Simulation summary

AlSiTe (R-3m), Mg_i defect by the study of a defect (r2SCAN+rVV10, against HSE06's band edges) -> mid-gap defect formation energy in the most favourable chemical-potential limit 2.75 eV, interstitial formation energy at mid-gap (elemental reference) 1.46 eV
Ruddlesden–Popper Sr3Ti2O7, Y_Ti defect by the study of a defect (r2SCAN, against HSE06's band edges, with one trapped carrier's self-interaction removed) -> mid-gap defect formation energy in the most favourable chemical-potential limit 1.55 eV
ordered PbZr0.6Ti0.4O3 (Cm), Bi_Zr defect by the study of a defect (r2SCAN, against HSE06's band edges) -> mid-gap defect formation energy in the most favourable chemical-potential limit 0.74 eV
chalcopyrite CuAlTe2, Cr_Al defect by the study of a defect (r2SCAN, against HSE06's band edges) -> mid-gap defect formation energy in the most favourable chemical-potential limit 0.75 eV